Computed values

Crystal; Symmetry; Case; Method; Remark; Result
β-silicon nitride; No. 176; O-O pair (O_i–O_i), charge 0, on the N site with 3 Si at 1.73 to 1.74 Å, atom: O with 2 Si at 1.61 to 1.71 Å, part of the defect; DFT-r2SCAN; -; Bader charge of O (ground state) -1.57 e
the gas-phase reaction [Mg(acac)2]2 → 2 Mg(acac)2; -; acac: acetylacetonato; a collision-limit estimate on ωB97M-V//PBE0-D3(BJ); not checked against measurements; "log10 of an upper bound on the high-pressure rate constant in s⁻¹ (200 °C) 5.5; log10 of an upper bound on the high-pressure rate constant in s⁻¹ (300 °C) 8.0; log10 of an upper bound on the high-pressure rate constant in s⁻¹ (400 °C) 9.7"
amorphous Al2O3 with 7.2 OH per nm²; -; "O atom (in a molecule with no bond to the surface; bonded to H and O; accepting an H bond from O, donating an H bond to O; one of 2 alike) of intact adsorbed H2O2, coverage 0.90 per nm²"; r2SCAN ΔSCF on r2SCAN+rVV10 geometries; "not checked against measurements; one small patch, and a learned potential made the glass; the surface is metastable, as it has a lower form; less sure, as electrons probably drifted into a level that the hole pulls down"; "core-level O 1s binding-energy shift (relative to O bonded to H and O in gaseous H2O2) -2.28 eV; final-state (screening) part of the O 1s shift (relative to O bonded to H and O in gaseous H2O2) -2.02 eV"
(111)-oriented bixbyite In2O3 with a clean surface; -; ligand transfer O* + BBr3 → O-BBr2* + Br*, which hands Br to a top In atom (originally bonded to 5 O), cell area 1.78 nm²; rev-vdW-DF2//r2SCAN+rVV10; not checked against measurements; adsorption energy before reaction (negative if bound) -2.47 eV
hydroxylated wurtzite ZnO(0001), with 5.6 bridging OH per nm²; -; reaction OH* + BuSH → SBu* + H2O (BuSH = butanethiol), 1.08 nm² cell, gas at 10 Pa; transition-state theory on optB88-vdW//r2SCAN+rVV10; "not checked against measurements; an upper limit; the polar slab has an unscreened field; with estimated vibrations"; "Arrhenius activation energy of desorption of the gaseous product (250 °C) 1.06 eV; log10 of the rate constant of desorption of the gaseous product in s⁻¹ (250 °C) 5.6"
Al(C2H5)Br2 adsorbed on Al-terminated γ-TiAl(110); -; -; detailed balance with unit sticking on rev-vdW-DF2; this method missed its lab check on binding energies; "log10 of the desorption rate constant in s⁻¹ (200 °C) -1.5; log10 of the desorption rate constant in s⁻¹ (300 °C) 1.8; log10 of the desorption rate constant in s⁻¹ (400 °C) 4.1"
methylated a-SiO2 (SiOCH model) with 2.8 Si-CH3 and 1.4 OH per nm²; -; "tricarbonyl(trimethylenemethane)ruthenium adsorbed on a full inhibitor layer of octylphosphonic acid (bound by OctPO3H2 + OH* → PC8H18O3* + H2O; 0.7 per nm²), supercell area of 1.45 nm²"; optB88-vdW//r2SCAN+rVV10; "not checked against measurements; one patch of a glass that a learned potential made; the slab may have a lower form"; molecular adsorption energy (negative if bound) -0.88 eV
zinc-blende GeSi; F-43m; Na on Ge's site; DFT-HSE06; -; "distance from the Na atom to its nearest neighbour, Si (charge -1) 2.72 Å; displacement of the Na atom from the lattice site (charge -1) 1.22 Å; distance from the Na atom to its nearest neighbour, Si (charge -2) 2.69 Å; displacement of the Na atom from the lattice site (charge -2) 1.18 Å"
a free-standing (111) film of 5 cation layers cut from polar orthorhombic (Pca21) ZrO2; -; polar axis c, with 3 H2O taken up on each face per 46 Å² cell; r2SCAN+rVV10; not checked against measurements; "mean bond length of O bound to 3 cations (at the polarization's negative face) 2.12 Å; mean Bader charge of O bound to 3 cations (at the polarization's negative face) -1.32 e; mean bond length of O bound to 4 cations (at the polarization's negative face) 2.20 Å; mean Bader charge of O bound to 4 cations (at the polarization's negative face) -1.35 e; mean bond length of OH bound to 1 cation (at the polarization's negative face) 2.10 Å; mean Bader charge of OH bound to 1 cation (at the polarization's negative face) -0.68 e"
otherwise clean Si(001)-2×1 with one Sn atom in the nearest like top site not bonded to the site; -; reaction H* + H* → H2(g) (recombinative desorption) at neighbouring atoms of two dimers in one row (Si-H and Si-H), surface supercell of 2.36 nm²; r2SCAN+rVV10; a bare dimer is flat rather than buckled in some state; "H-H distance at the transition state (a bond that the reaction forms) 0.81 Å; Si-H distance at the transition state (a bond that the reaction breaks, shorter of two) 2.21 Å; Si-H distance at the transition state (a bond that the reaction breaks, longer of two) 2.21 Å; lower bound on the transition state's imaginary frequency 245 cm-1"
SiMe3Cl adsorbed on Si(111), with one CH3 on each top Si atom; -; adsorbed as the whole molecule, 0.87 per square nanometre; HSE06-D3//r2SCAN+rVV10; not checked against measurements; adsorption energy (negative if bound) -0.34 eV
beta-gallium(III) oxide; No. 12; Mg incorporated on the Ga sublattice (Mg_Ga), 4i Wyckoff site, 6 O neighbours, mean distance 2.00 Å; DD-RSH-CAM; "a lower state may be missing; the carriers may be the host's own; a charge may not be stable; a further charge may be stable; this method missed its lab check"; highest stable charge 1 e
organosilicate glass (SiCOH) with CH3/Si = 2/3 (Si27C18O45H54 model); -; reaction Si-CH3 + H2 → Si-H + CH4 of one molecule with one Si-CH3 bond, at a typical Si–C linkage of 1.83 Å, target Si bonded to 3 O and 1 C, leaving C to 3 H and 1 Si, with Si–C–X angles of 109°, 111° and 112°; transition-state theory on r2SCAN+rVV10; "not checked against measurements; the glass is a bond-switching model; other bonds change too; no tunnelling or back reaction"; log10 of the prefactor in s⁻¹ (including the zero-point term, 900 °C) 9.9
the reaction (CH3)3CNH2* + O* → CH3C(CH2)(CH3)NH2* + OH* on W(110); -; -; harmonic transition-state theory on optB88-vdW//rev-vdW-DF2; the same calculation in rev-vdW-DF2 missed its lab check on barriers; "log10 of the forward rate constant in s⁻¹ (200 °C, per site at unit coverages) -2.9; log10 of the forward rate constant in s⁻¹ (300 °C, per site at unit coverages) -0.3; log10 of the forward rate constant in s⁻¹ (400 °C, per site at unit coverages) 1.5; log10 of the backward rate constant in s⁻¹ (300 °C, per site at unit coverages) 6.7"
free-standing Hf0.5Zr0.5O2 slab (parent phase: antipolar orthorhombic Pbca, orientation: (100), cation layers: 8); -; orientation given in the axes of a 10.0 × 5.2 × 5.1 Å cell, Hf planes alternating with Zr planes, both faces clean; r2SCAN+rVV10; "not checked against measurements; the k-mesh can miss a band edge"; "ionisation energy (mean of both faces) 7.40 eV; electron affinity (mean of both faces) 3.28 eV; calculated band gap (counting any surface states) 4.12 eV"
bare NiSi(010), in the setting Pnma, whose b is the shortest axis; -; 1.13 nm² cell; r2SCAN+rVV10; -; work function 4.78 eV
Ru(0001) (clean surface); -; "tetrakis(dimethylamido)hafnium adsorbed on a full inhibitor layer of HCOOH (bound by HCOOH → CHO2* + ½ H2; 7.6 per nm²), supercell area of 1.57 nm²"; transition-state theory on r2SCAN+rVV10; "not checked against measurements; with estimated vibrations"; "Arrhenius activation energy of molecular desorption (250 °C) 0.87 eV; log10 of the prefactor of molecular desorption in s⁻¹ (250 °C) 19.1; log10 of the rate constant of molecular desorption in s⁻¹ (150 °C) 8.7; log10 of the rate constant of molecular desorption in s⁻¹ (250 °C) 10.7; log10 of the rate constant of molecular desorption in s⁻¹ (350 °C) 12.0"
SnCl2Br + Br⁻ channel of DEA to gaseous SnCl2Br2; -; -; CCSD(T)//ωB97X-D3(BJ); not checked against measurements; thermochemical threshold energy at 0 K -0.24 eV
InGaZnO4 in the amorphous state; -; "O vacancy holding one H (charge 0; as H on metal; the missing O was bonded to 1 Ga and 2 Zn; nearest metals Zn at 1.9 Å, Ga at 1.9 Å, Zn at 2.2 Å, Ga at 2.8 Å and Zn at 2.9 Å)"; LAK on r2SCAN geometries; "not checked against measurements; a learned potential made the glass; the structure isn't a minimum in HSE06; this form is never the stable one in HSE06"; "standard deviation of the whole ESR pattern from In, Ga and H hyperfine splittings 37.0 mT; standard deviation of the whole ESR pattern from In, Ga and H hyperfine splittings (without the nucleus that adds most) 8.7 mT; participation ratio of the spin (as a share of a cell of about 170 atoms) 0.045"
In-Ga-Zn oxide (amorphous, 4:2:3 metal atomic ratio); -; "O atom (bonded to 4 Zn; 3.35 Å from the defect) at an O vacancy holding one H (charge +1; as H on metal; the missing O was bonded to 1 In, 1 Ga and 2 Zn; nearest metals Zn at 1.9 Å, Zn at 2.0 Å, Ga at 2.9 Å, Ga at 3.0 Å and In at 3.7 Å)"; HSE06 on r2SCAN geometries; "such values missed their lab check; a learned potential made the glass; includes a lasting rearrangement of the glass"; quadrupole coupling C_Q of ¹⁷O -1.45 MHz
EI fragmentation GeF3(OH) + e⁻ → [OH]⁺ + GeF3 + 2e⁻ (gas phase); -; -; PBE0-D3(BJ)//ωB97X-D3(BJ); not checked against measurements; thermochemical threshold energy at 0 K 17.19 eV
adsorbed CH3OH on Ir(111); -; -; r2SCAN+rVV10//rev-vdW-DF2; the same calculation in rev-vdW-DF2 missed its lab check on binding energies; "harmonic free energy of adsorption at 10 Pa (200 °C) 0.32 eV; harmonic free energy of adsorption at 10 Pa (300 °C) 0.55 eV; harmonic free energy of adsorption at 10 Pa (400 °C) 0.79 eV"
the gas-phase dissociative ionization e⁻ + SiF(NHMe) → SiF⁺ + NHMe + 2 e⁻; -; -; PBE0-D3(BJ)//ωB97X-D3(BJ); not checked against measurements; thermochemical threshold energy at 0 K 11.78 eV
wurtzite gallium nitride; No. 186; Rh interstitial defect (Rh_i), N↑ − N↓ equivalent to 0 μB at q = +3 and 1 μB at q = +2; DFT-r2SCAN; such values missed their lab check; "relaxation energy (charge +3, from the geometry of charge +2) 0.73 eV; Huang Rhys factor (charge +3, from the geometry of charge +2) 19; effective phonon energy (charge +3, along the +3/+2 configuration coordinate) 34 meV; relaxation energy (charge +2, from the geometry of charge +3) 0.73 eV; Huang Rhys factor (charge +2, from the geometry of charge +3) 20; effective phonon energy (charge +2, along the +3/+2 configuration coordinate) 33 meV"